PBEsol+D3(BJ) predicts that Pb2Cd4Se3Te3 in Cm has an electron effective mass of 0.31 m_0.
DFT (r2SCAN) gives ScInGaAlAs4 in Pm (under an applied pressure of 0.5 GPa) an electron effective mass of 0.13 m_0.
DFT (PBEsol) gives Sr2CaGa2P4 in P1 (+1% uniaxial strain along [100]) an electron effective mass of 0.39 m_0.
DFT (r2SCAN) predicts that Cd3Be3Se2Te4 in Cm has an electron effective mass of 0.18 m_0.
hybrid DFT (HSE06) gives Hf2CN4 in P-3m1 ((0001) in-plane biaxial strain of +2%) an electron effective mass of 0.89 m_0.
r²SCAN+rVV10 gives Sr2SBr2 in R-3m an electron effective mass of 0.73 m_0.
r²SCAN+D4 predicts that C17H22B10 in P-1 (remark: doubtful: the cell isn't fully relaxed) has an electron effective mass of 5.85 m_0.
r²SCAN+D3(BJ)-ATM predicts that C10H8As3O6Nb in C2 has an electron effective mass of 1.06 m_0.
optB88-vdW gives Ta2MoO8 in Cmm2 (at 15 GPa) an electron effective mass of 0.55 m_0.
DFT (r2SCAN) predicts that SiSe2 in C2221 has an electron effective mass of 1.22 m_0.
DFT (r2SCAN) gives lanthanum copper oxide (La3CuO6) in P2/m (remark: doubtful) an electron effective mass of 2.12 m_0.
DFT (r2SCAN) gives sodium cadmium indium sulfide (NaCd2InS4) in Cm an electron effective mass of 0.21 m_0.
rVV10 predicts that C28H12F4N4O2S2 in P-1 (under an applied pressure of 2 GPa) (remark: doubtful: the gap is so narrow that the bands may be inverted) has an electron effective mass of 1.42 m_0.
rSCAN gives RbHg2GaTe4 in I222 an electron effective mass of 0.22 m_0.
DFT (LDA) gives C12H4P2Se2 in P-1 (remark: doubtful) an electron effective mass of 1.66 m_0.
DFT (LDA) gives wurtzite copper hydride an electron effective mass of 0.44 m_0.
DFT (LDA) predicts that AgSnGaF6 in P3 has an electron effective mass of 0.72 m_0.
hybrid DFT (HSE06) predicts that Cd2Pb2SSe2Te in Amm2 (remark: doubtful) has an electron effective mass of 0.35 m_0.
DFT (r2SCAN) predicts that K5AgO2Se in P4/mmm (remark: doubtful) has an electron effective mass of 1.15 m_0.
DFT (PBEsol) predicts that wolframite indium tantalate ((001) in-plane biaxial strain of +0.5%) has an electron effective mass of 1.01 m_0.
DFT (LDA) predicts that TiSiC2 in P6_3mc (+1.5% uniaxial deformation along [11-20]) has an electron effective mass of 0.67 m_0.
r²SCAN-L predicts that Cs2KYBr6 in Fm-3m (+3.6% biaxial strain in the (001) plane, other dimensions held) (remark: doubtful: the result may have an error that comes from the set-up or the analysis) has an electron effective mass of 0.97 m_0.
DFT (r2SCAN) gives strontium magnesium lanthanum oxide (SrMgLa2O5) in Immm (remark: doubtful) an electron effective mass of 1.06 m_0.
DFT (PBEsol) gives Be2Pb5S5Se2 in Cm an electron effective mass of 0.53 m_0.